Within rev-vdW-DF2//r2SCAN+rVV10, the reaction [C4H9O3P]H* + Ru(EtCp)2 → [C4H9O3P]Ru(EtCp)* + EtCpH (Ru(EtCp)2 = bis(ethylcyclopentadienyl)ruthenium) at a full inhibitor layer of butylphosphonic acid (bound by BuPO3H2 + OH* → PC4H10O3* + H2O; 3.4 per nm²) on amorphous SiO2 with 4.1×10¹⁴ OH/cm² (1.45 nm² surface unit cell) (remark: not checked against measurements; from a constrained structure, not a true saddle; one patch of a glass that a learned potential made; the slab has a lower form) is found to have an E_TS − E(separated reactants) of 2.25 eV and a reaction barrier from the adsorbed state of 3.07 eV. the loss of one H atom from adsorbed CH3CH2OH to the Rh(111) surface, leaving CH3CH2O* and H*, at a chlorine precoverage of 6.0 atoms per nm² (1.01 nm² surface supercell) was studied in rev-vdW-DF2, where its d_TS(O-H), breaking bond equals 1.53 Å, its ν_imag of the transition state (magnitude, slab frozen) equals 888 cm-1, its total net Bader charge of the adsorbed species in the TS geometry equals -0.22 e and its E_ZPE(TS) − E_ZPE(IS) equals -0.23 eV. The reaction Hthd → C11H19O2* + H* (by C-H scission; Hthd = 2,2,6,6-tetramethyl-3,5-heptanedione (enol)) on bare Mo(110) surface (1.54 nm² surface unit cell) was studied in optB88-vdW//r2SCAN+rVV10 (remark: r2SCAN+rVV10 missed its lab check on barriers), where its reaction barrier from the adsorbed state equals 0.76 eV and its E_TS − E(separated reactants) equals -1.97 eV. Within r2SCAN+rVV10, an In atom (bonded to 3 C, and to Al and 2 Ru of the surface) of intact adsorbed InMe3 on bare, unpassivated (110) RuAl (surface coverage 1.00 nm⁻²) (remark: at best metastable, as a reacted form is lower) is found to have a minimum bond distance r_min(In–C) of 2.18 Å, a longest In–C bond of 2.26 Å, a length of the In-Al bond to the substrate of 2.68 Å, a length of the shortest bond from indium to surface ruthenium of 3.00 Å, a largest In(adsorbate)–Ru(surface) bond distance of 3.01 Å and a vertical offset Δz from the highest non-H atom of the pre-adsorption surface of 2.3 Å. Within r2SCAN with HSE06 band edges, a W_i center in ceria (ceric oxide) in Fm-3m, no. 225 (remark: a lower state may be missing; spin-orbit coupling matters here, and is left out; less sure for a partly filled d or f shell; r2SCAN misplaces the host's 4f levels; an unsure finite-size correction; a charge may not be stable; the host's gap may be too narrow) is found to have a (4+/3+) thermodynamic transition level above the valence band edge of 1.90 eV and a (4+/3+) thermodynamic transition level below the conduction band edge of 1.73 eV. Within r²SCAN, an O atom (bonded to 3 Ga; 3.28 Å from the defect) at an O vacancy holding two H (charge +2; as one H on metal and a hydroxyl; the missing O was bonded to 3 Ga; nearest metals Ga at 1.8 Å, Ga at 1.9 Å, Ga at 2.2 Å, Ga at 2.8 Å and Ga at 2.9 Å) in glassy Ga2O3 (remark: not checked against measurements; a learned potential made the glass; without the cell's charged background, about 0.2 eV higher per unit of positive charge; with the core hole its sign may differ) is found to have an initial-state O 1s core-level binding energy shift relative to the O average in the defect-free film of 0.41 eV and an initial-state O 1s core-level shift (CLS) from the same atom's binding energy in the pristine structure of 0.14 eV. CdZr2 in I4/mmm, no. 139 (geometry optimized at the r²SCAN level) was studied in r2SCAN + Boltzmann transport with a constant mean free path (remark: this method missed its lab check; a component's sign depends on the scattering that is assumed), where its ordinary R_H at 295 K (H ∥ a, low-field limit, negative if electron-like) equals 4.68 ×10⁻¹⁰ m³/C, its initial slope dρ_H/dB of the ordinary Hall resistivity at 295 K for B ∥ c (negative if electron-like) equals -0.821 ×10⁻¹⁰ m³/C and its 295 K ordinary Hall coeff. (low field, avg. over directions, − for electrons, + for holes) equals 2.85 ×10⁻¹⁰ m³/C. Within HSE06 on r2SCAN geometries, an O atom (bonded to 2 In and 2 Zn; 3.12 Å from the defect) at an O vacancy (charge 0; the missing O was bonded to 1 In and 2 Zn; nearest metals Zn at 1.4 Å, In at 1.7 Å, Zn at 1.8 Å, In at 3.2 Å and Zn at 3.5 Å) in InGaZnO4 quenched into the amorphous state at 270 K ps⁻¹ (remark: such values missed their lab check; a learned potential made the glass; the structure isn't a minimum in HSE06) is found to have a ¹⁷O quadrupolar coupling constant C_Q of 3.37 MHz. Within transition-state theory on optB88-vdW//r2SCAN+rVV10, the reaction Hf(NMe2)4 → C8H23HfN4* + H* (by C-H scission; Hf(NMe2)4 = tetrakis(dimethylamido)hafnium) at a full inhibitor layer of butylamine (bound by BuNH2 → C4H10N* + ½ H2; 6.1 per nm²) on bare W(110) surface (at a gas pressure of 10 Pa, in a 1.48 nm² simulation cell) (remark: not checked against measurements; from a constrained structure, not a true saddle; the final products' energy is unknown; the inhibitors move aside, over an unknown barrier; with estimated vibrations) is found to have a base-10 logarithm of the per-site net rate in s⁻¹ at 150 °C, assuming no competing reactions of -82.3, a base-10 logarithm of the per-site net rate in s⁻¹ at 250 °C, assuming no competing reactions of -67.9 and a base-10 logarithm of the per-site net rate in s⁻¹ at 350 °C, assuming no competing reactions of -58.1. Within ωB97M-V//r2SCAN+rVV10, the reaction H(g) + CH3* → CH2* + H2(g) (abstraction by a radical) at a surface C atom on otherwise H-saturated 4H-SiC(000-1) (H on an adjacent C, 0.98 nm² surface cell) (remark: r2SCAN+rVV10 missed its lab check on barriers) is found to have an energy barrier measured from the adsorbed state of 0.31 eV, a saddle-point energy relative to the separated reactants of 0.34 eV, a barrier for the back reaction of the adsorbed products of 0.66 eV and an energetic span δE, max(E_j − E_i) with state j after state i, desorption included of 0.34 eV. an intermediate of the gas-phase ligand exchange Pt(CH3)2(cod) + Si2H6 → PtH(CH3)(cod) + CH3SiH2SiH3 (singlet, whose only reacting bonds are the old Pt-C and the new Pt-H; cod: 1,5-cyclooctadiene) was studied in PW6B95-D3(BJ)//ωB97X-D3(BJ) (remark: not checked against measurements), where its H(298 K) − ΣH(free reactants, 298 K) equals 6.5 kJ mol⁻¹. Li_ad on free-standing ML 2H-MoTe2 was studied in r2SCAN+rVV10 (remark: such values missed their lab check), where its (+/0) thermodynamic transition level above the valence band edge equals 0.84 eV, its (+/0) thermodynamic transition level below the conduction band edge equals 0.33 eV and its Fermi-level position of the +1/0 charge-state transition, with the vacuum level as zero equals -4.24 eV.